Crystal; Functional; Remark; Result
adsorbed CH₂CHCC on Al-terminated Al₃Ta(110); RPBE//rev-vdW-DF2; the same calculation in rev-vdW-DF2 missed its lab check; ΔE_f [CH₄(g)/H₂(g) reference] 6.19 eV
adsorbed SiIN(CH₃)₂ on Si-terminated NbSi₂(101̄2); RPBE//rev-vdW-DF2; the same calculation in rev-vdW-DF2 missed its lab check; formation energy referenced to gas-phase CH₄, NH₃, SiH₄, HI and H₂ 0.97 eV